Simulation summary

With r2SCAN+rVV10, we obtain for the reaction CoCp2 → C10H9Co* + H* (by C-H scission; CoCp2 = bis(cyclopentadienyl)cobalt) on clean Mo(110) surface (1.12 nm² periodic slab model) (remark: crowded by its periodic images) a Bader net atomic charge of the reacting Mo at the saddle point of 0.31 e, a Bader net atomic charge of the reacting C at the saddle point of -0.40 e and a Bader net atomic charge of the reacting H at the saddle point of -0.17 e.